DFT results

## CaMgSbH (space group P4/nmm)
DFT (PBEsol) results
remark: doubtful: the gap is so narrow that the bands may be crossed or inverted
computed VBM–CBM gap: 0.10 eV

## K2CaIBr3 (space group Cm), uniaxial [010] strain of +3%
DFT (PBEsol) results
remark: without LO-TO splitting
top zone-centre optical mode: 201 1/cm